DFT results

DFT-r2SCAN predicts that tetragonal dysprosium iron silicide (Dy2Fe3Si5) (P4/mnc, no. 128) has a states at the Fermi level per eV per atom of its element (Dy 5d) of 0.23, a states at the Fermi level per eV per atom of its element (Fe 3d) of 0.55 and a states at the Fermi level per eV per atom of its element (Si 3p) of 0.098. r²SCAN+U gives monoclinic chromium vanadium oxide (CrVO4) (C2/m, no. 12) a hole mass (along b) of 0.55 m_e, a hole mass (normal to the bc plane) of 1.8 m_e and a hole mass (along c) of 6.5 m_e. r²SCAN+rVV10 predicts that gray As has a nearest neighbours (As–As) of 2.52 Å. DFT-r2SCAN predicts that pyrite-type CuTe2 has a reflectance (450 nm) of 49 %, a reflectance (550 nm) of 50 %, a reflectance (633 nm) of 51 % and a reflectance (650 nm) of 51 %. DFT-r2SCAN gives weberite-type Ag2Te2O7 a mean Bader basin volume (Ag) of 17.9 Å³, a mean Bader basin volume (Te) of 8.8 Å³ and a mean Bader basin volume (O) of 12.6 Å³. DFT-r2SCAN predicts that monoclinic Ca3Zn4Sn2 intermetallic (C2/m, no. 12) has a unscreened plasma energy of free electrons of 3.51 eV, a least unscreened plasma energy over polarisations of 2.72 eV, a lowest plasmon of 12.44 eV, a plasmonic quality −ε1/ε2 at 633 nm of 0.22, a sunlight absorbed by an opaque piece of 41 % and a daylight through a 10 nm film of 23 %. DFT-r2SCAN predicts that IrZn3 (Pmmn) has a formation energy of -0.27 eV/atom. r²SCAN+rVV10 predicts that monoclinic rubidium zinc bismuth hydride (Rb2ZnBiH) (P2_1/m, no. 11) has an electron density of states mass of 0.57 m_e, an effective density of conduction states at 300 K of 1.1e+19 per cm³, a distance to the next conduction band of 0.27 eV, a hole mass of 0.36 m_e, a hole density of states mass of 3.1 m_e and an effective density of valence states at 300 K of 1.4e+20 per cm³.